Calculations on an ordered monolayer of the carboxylic acid C7H6O2 (R-COOH → RCOO* + H*, R = phenyl, H* on a surface anion) on pristine (100) face of MgO (molecular coverage 4.55 nm⁻², 2 per periodic cell) with BEEF-vdW on rev-vdW-DF2 geometries (remark: not checked against measurements) yield a reaction energy per molecule (from the uncoated surface and the gas, negative if favourable) of -1.42 eV.
Calculations on Cd incorporated on the Ti sublattice (CdTi) in titanium carbide (TiC) (Fm-3m, cubic) with r²SCAN (remark: not checked against measurements) yield a solution energy (against bulk Cd and bulk Ti) of 7.96 eV.
Calculations on Hf on La's site next to a vacancy of O in hexagonal La2O3 (P-3m1) (in its lowest form at each charge) with r²SCAN (remark: not checked against measurements) yield a relaxation volume (charge +1, Fermi level at the valence band top) of -3.4 Å³, a relaxation volume (charge +1, Fermi level at the conduction band bottom) of -3.1 Å³, a slope of the formation energy with tensile biaxial strain in the (001) plane (charge +1, Fermi level at the valence band top) of 103 meV/%, a slope of the formation energy with tensile strain under uniaxial stress along [100] (charge +1, Fermi level at the valence band top, minimum over orientations) of -6 meV/% and a slope of the formation energy with tensile strain under uniaxial stress along [100] (charge +1, Fermi level at the valence band top, maximum over orientations) of 56 meV/%.
With r²SCAN, we obtain for an O atom (bonded to 1 Ga and 3 Zn; 3.64 Å from the defect) at interstitial H (charge -1; as a hydroxyl; nearest metals Zn at 2.4 Å, Zn at 2.4 Å, Zn at 2.6 Å, Zn at 2.7 Å and Zn at 3.2 Å) in amorphous gallium-zinc oxide (1:1 Ga:Zn) (remark: not checked against measurements; a learned potential made the glass; metals trap two of the electrons; includes a lasting rearrangement of the glass; without the cell's charged background, about 0.2 eV higher per unit of positive charge; with the core hole its sign may differ) an initial-state O 1s binding-energy shift (relative to its element's mean in the defect-free film) of 0.30 eV and an initial-state O 1s binding-energy shift (relative to the same atom without the defect) of 0.05 eV.